{"formula": "amorphous InGaZnO4 cooled from the melt at 3 K/ps", "case": "O atom (bonded to 2 In and 2 Zn; to 2 In and 1 Zn without the defect; 2.98 Å from the defect) at an O vacancy holding one H (charge -1; as H on metal; the missing O was bonded to 1 In, 1 Ga and 2 Zn; nearest metals Ga at 1.2 Å, Ga at 1.7 Å, Ga at 2.8 Å, Zn at 3.0 Å and In at 3.3 Å)", "xc": "LAK on r2SCAN geometries", "remark": "such values missed their lab check; a learned potential made the glass; it may ionize in a larger cell; metals trap two of the electrons, and in HSE06 such forms are almost never as stable as charge +1", "oxygen-17 quadrupolar coupling C_Q [MHz]": 2.53}